DFT results

At the r2SCAN level, La4Ti3O12 [R-3] (at 300 K) shows a κL,a of 2.9 W m-1 K-1, a κph ∥ b of 2.9 W m-1 K-1 and a LTC along the c-axis of 2.6 W m-1 K-1.
At the r2SCAN+rVV10 level, Sr6TeSe2S3 [No. 12] (temperature: 300 K) shows a κL,a of 5.0 W m-1 K-1, a κph ∥ b of 5.3 W m-1 K-1 and a LTC along the c-axis of 4.7 W m-1 K-1.
At the r2SCAN level, 12R-Cs2NaAlF6 (temperature: 300 K) shows a κL,a of 1.4 W m-1 K-1, a κph ∥ b of 1.4 W m-1 K-1 and a LTC along the c-axis of 1.2 W m-1 K-1.
According to r2SCAN, Na4GeO4 [No. 2] (temperature: 600 K) has a lattice thermal conductivity (kL) of 2.0 W m-1 K-1, a lattice thermal conductivity without isotope scattering of 2.0 W m-1 K-1, a lattice thermal conductivity of a polycrystal with 100 nm grains of 1.8 W m-1 K-1, a thermal diffusivity α (lattice only) of 0.68 mm²/s, a constant-volume heat capacity of 2.91 MJ/(m³ K) and a heat-capacity-weighted anharmonic linewidth (% of frequency) of 7.0.